compound  space group  case  method  remark  result
surface reaction TaF* + H* → Ta* + HF* on the Al-terminated Al3Ta(110) surface  -  -  r²SCAN+rVV10//rev-vdW-DF2  the same calculation in rev-vdW-DF2 missed its lab check; the saddle is only one stage's, and another may be higher; DFT didn't follow the whole path  reaction barrier referenced to the separately adsorbed reactants 2.27 eV
the gas-phase ligand exchange MoOCl4 + SiH2I2 → MoOCl3I + SiH2ClI  -  -  transition-state theory with Eckart tunneling on PBE0-D3(BJ)//ωB97X-D3(BJ)  not checked against measurements  log10 of the high-pressure-limit rate constant (cm³ molecule⁻¹ s⁻¹) at 100 °C -24.5; log10 of the high-pressure-limit rate constant (cm³ molecule⁻¹ s⁻¹) at 200 °C -22.6; log10 of the high-pressure-limit rate constant (cm³ molecule⁻¹ s⁻¹) at 300 °C -21.3; log10 of the high-pressure-limit rate constant (cm³ molecule⁻¹ s⁻¹) at 400 °C -20.4
shorted MFM stack of RuAl(110)/o-HfO2(001) (Pca21)/RuAl(110)  -  8 cation planes thick, CsCl-type RuAl strained to fit the film, abrupt single-domain model, polarization counted from cubic fluorite  r²SCAN+rVV10  not checked against measurements  P_⊥(mid-film)/P_⊥(bulk) 109 %
RuAl  Pm-3m  -  r2SCAN  -  mean Bader charge on ruthenium -2.05 e; mean Bader charge on aluminum 2.05 e